Simulation summary

## rhombohedral AgSbF₆ (#148)
AK13 results
mean high-frequency relative permittivity: 2.101
mean long-wavelength refractive index: 1.450